First-principles data

| compound | space group | system | functional | remark | isotropic ²⁹Si hyperfine coupling a [MHz] | axial ²⁹Si hyperfine coupling b (A∥ = a + 2b) [MHz] |
|---|---|---|---|---|---|---|
| 4H-SiC | P63mc | Ti on Si's site next to interstitial O, 4H polytype, charge -1, spin 1/2, on the quasi-cubic site of Si, about Cs symmetry, nucleus: Si with 4 C at 1.84 to 1.92 Å, 2.96 Å from the atom with the most spin | PBEsol on HSE06 geometries | this charge is never the stable one; sensitive to the k-mesh; rough, as it's sensitive to the k-mesh; the isotropic part lacks core polarization | 2.46 | -2.43 |
| Si (elemental silicon) | - | Au-Mn pair (Au$_\text{Si}$–Mn$_\text{i}$), charge -1, spin 5/2, about C3v symmetry, nucleus: Si with 3 Si at 2.33 to 2.39 Å, 1 Au at 2.43 Å and 1 Mn at 2.76 Å, 2.76 Å from the atom with the most spin, mean of 3 alike | PBEsol on HSE06 geometries | not a gapped ground state in this method; sensitive to the k-mesh; rough, as it's sensitive to the k-mesh; the isotropic part lacks core polarization | -1.78 | -1.88 |